DFT results

Within LAK on r2SCAN+rVV10 geometries, chlorine-doped 2H-MoSe2 (P63/mmc) at a doping level of 5.0×10²⁰ atoms/cm³ (1.56% Se-site substitution) (bulk layered crystal, periodic array of neutral dopants, at the undoped r2SCAN+rVV10 lattice, site symmetry 3m, no spin-orbit coupling) (remark: not checked against measurements; another form is close in energy, and other methods may prefer it) is found to have a height of the Fermi level above the conduction band bottom for rigid-band doping of the pure crystal to the same free-electron density of 0.109 eV and a g(EF) of the undoped host in the rigid-band model at equal electron concentration of 7.3e+21 per eV per cm³. Within LAK on r2SCAN geometries, ZnO (P63mc) with Mo on 1.39% of the Zn sites (5.9×10²⁰ cm⁻³) (periodic array of neutral dopants, at the undoped r2SCAN lattice, site symmetry 3m, no spin-orbit coupling) (remark: not checked against measurements) is found to have a height of the Fermi level above the conduction band bottom for rigid-band doping of the pure crystal to the same free-electron density of 1.181 eV and a g(EF) of the undoped host in the rigid-band model at equal electron concentration of 2e+21 per eV per cm³. GaP (F-43m) with S on 6.25% of the P sites (1.5×10²¹ cm⁻³) (periodic array of neutral dopants, at the undoped r2SCAN lattice, no spin-orbit coupling) was studied in HSE06 on r2SCAN geometries (remark: not checked against measurements; the sampled k-points may miss some valleys), where its Fermi energy above the conduction band edge for jellium doping of the pure host to the same electron density equals 0.354 eV. ZnTe (F-43m) with I on 1.56% of the Te sites (2.8×10²⁰ cm⁻³) (periodic array of neutral dopants, at the undoped r2SCAN+rVV10 lattice, no spin-orbit coupling) was studied in LAK on r2SCAN geometries (remark: not checked against measurements; the sampled k-points may miss some valleys), where its Fermi energy above the conduction band edge for jellium doping of the pure host to the same electron density equals 0.395 eV.